Calculated properties

With DFT (PBEsol), we obtain for tetragonal K₃InBr₄ (space group #139) (biaxial ε∥ = +1.2%, (001) plane) (remark: without LO-TO splitting) a maximum zone-center phonon frequency (no LO-TO splitting) of 122 cm⁻¹. With DFT (r2SCAN), we obtain for C54 titanium digermanide (space group #70) (biaxial ε∥ = -1%, (001) plane) (remark: without LO-TO splitting) a maximum zone-center phonon frequency (no LO-TO splitting) of 313 cm⁻¹. With DFT (PBEsol), we obtain for cubic Tl₂MoCl₆ (space group #225) a V/N of 25.3 Å^3/atom. With MACE-MPA-0 (machine-learned potential), we obtain for hexagonal RhCu₂ (space group #189) a C44 of 9.52 GPa and a Poisson's ratio (Voigt–Reuss–Hill average) of 0.425. Calculations on triclinic AlIn₂AuO₆ (space group #2) with DFT (PBEsol) yield a compression modulus of 173 GPa. With hybrid DFT (HSE06), we obtain for orthorhombic Au₃PS₄ (space group #31) a theoretical Eg of 2.09 eV. Calculations on tetragonal TiSiC₂ (space group #115) with PBEsol+DMFT yield a largest local d moment surviving at long times in the paramagnet of 0.000 Bohr magnetons and a max. instantaneous d moment of 1.441 Bohr magnetons. Calculations on tetragonal Ca₅Bi₂O₂ (space group #123) with DFT (PBEsol) yield a compression modulus of 55 GPa. With r²SCAN+D3(BJ), we obtain for 4H-tin disulfide (under uniaxial strain of -3.6% in the [11-20] direction) a V/N of 22.6 Å^3/atom. Calculations on cubic Ni₂AgSb (space group #225) with MACE-MPA-0 (machine-learned potential) yield a V/N of 15.1 Å^3/atom. With DFT (r2SCAN), we obtain for CaAuLi (space group Imm2) (at 3 GPa) a lowest q = 0 optical phonon frequency ν_opt (minus sign if imaginary) of 55.97 cm⁻¹. Calculations on MgCuZn2O4 (space group Pmm2) with rVV10+SOC yield a magnetization M of 0.12 μB/atom.